* second transition state in the aqueous oxidation of the Ge-Si bond of GeH(OH)$_2$-SiH$_3$ (a cluster model of SiGe) by H$_2$SO$_5$, 3 further explicit waters, etchant at 1 mol/L, its parts already together, multistep oxidation; at this point: Ge-Si breaks and H transfer: ωB97M-V/SMD//B3LYP-D4 Ge–Si(leaving group) Wiberg bond index 0.78, intrinsic atomic orbital (IAO) charge on the Ge center 0.87 e, intrinsic atomic orbital (IAO) charge of the departing silicon 0.69 e
* SiGe cluster model Ge(SiH$_3$)$_2$(OH)-SiH$_3$ at the first transition state of its NH$_3$-facilitated Ge–Si hydrolysis in water, 3 further explicit waters, etchant at 1 mol/L, associative path; at this point: Ge-O forms and H transfer: ωB97M-V/SMD//B3LYP-D4 Ge–Si(leaving group) Wiberg bond index 0.96, intrinsic atomic orbital (IAO) charge on the Ge center 0.32 e, intrinsic atomic orbital (IAO) charge of the departing silicon 0.43 e, Ge-O Wiberg bond order (forming bond) 0.14
* first transition state in the aqueous cleavage of the Ge-Si bond of Ge(OH)3-SiH3 (a cluster model of SiGe) by F⁻ with NH4⁺, 3 further explicit waters, etchant at 1 mol/L, its parts already together, associative path; at this point: Ge-F forms: ωB97M-V/SMD//B3LYP-D4 Ge–Si(leaving group) Wiberg bond index 0.92, intrinsic atomic orbital (IAO) charge on the Ge center 1.33 e, intrinsic atomic orbital (IAO) charge of the departing silicon 0.43 e, Ge-F Wiberg bond order (forming bond) 0.12